Crystal  System  Method  Remark  Shortest Mo–O distance between the molecule and the surface (Mo in the molecule, O in the surface) [Å]  Precursor Mo height relative to the top of the undisturbed layer (highest heavy atom) [Å]  Total Bader charge of the adsorbed molecule [e]
a-SiO₂ (4.1 OH/nm²)  MoO2Cl2 adsorbed on a full inhibitor layer of trimethoxy(phenyl)silane (bound by SiPh(OMe)3 + H* → SiC8H11O2* + CH4O; 2.1 per nm²), less one molecule per cell,, 1.45 nm² periodic slab model  r2SCAN+rVV10  one patch of a glass that a learned potential made; the reference layer relaxed to a lower form; the slab has a lower form  2.37  -2.9  -0.05